Simulation summary

crystal  space group  system  method  theoretical smallest direct gap [eV]
Ga2AlSb3  Imm2  at 4.5 gigapascals  PBE0@PBE  2.051